Calculated properties

Q: What does LDA give for LiMgPdSn(110) surface [F-43m, #216] (d_slab = 4.5 Å) (remark: doubtful: it includes the strain energy of another functional's geometry)?
A: The surface energy is 0.98 J/m2.

Q: What does PBEsol give for ScBi2Se2S2Cl [Cm]?
A: The density is 6.332 g/cm³, the mean distance to the nearest neighbour is 2.702 Å, the lattice constant a is 12.48 Å, the lattice constant b is 3.895 Å, the lattice constant c is 8.620 Å and the β of the conventional cell is 115.6 °.

Task: estimate the LDA result for Cd substituting for In (next to 4 As) in In3Ga4P3As4 [R3m] (1 in 9) (remark: doubtful: it includes the strain energy of another functional's geometry).
Answer: substitution energy 0.62 eV

Task: estimate the AM05 result for a neutral indium monovacancy (site 5 of 8) in ordered InP0.375As0.625 [R3m, #160] (48-atom host supercell, chemical potentials taken from the elemental phases) (remark: doubtful: it includes the strain energy of another functional's geometry).
Answer: defect formation energy 3.59 eV

Q: What does r²SCAN give for the (11-20) surface of RhNiCu2 [R-3m] (5.1 Å film)?
A: The mean distance to the nearest neighbour is 2.419 Å, the distance between the film's outermost nuclei is 3.885 Å and the shortest distance between two atoms is 2.318 Å.

Q: What does rev-vdW-DF2 give for La2Ir3Ga [R-3m]?
A: The density of states within about 0.4 eV of the Fermi level is 0.545 states/eV per atom.

Q: What does PBEsol give for Ba6HgIn3Zn2 [Immm, #71]?
A: The density is 5.979 g/cm³, the mean distance to the nearest neighbour is 3.546 Å, the lattice constant a is 5.804 Å, the lattice constant b is 8.240 Å, the lattice constant c is 17.42 Å and the mean distance from Zn to its 8 nearest neighbours is 3.552 Å.

Task: estimate the r²SCAN result for Al6Sc2Y(10-10) surface [P6/mmm, #191] (d_slab = 13.4 Å).
Answer: mean distance to the nearest neighbour 2.748 Å, distance between the film's outermost nuclei 11.56 Å and shortest distance between two atoms 2.556 Å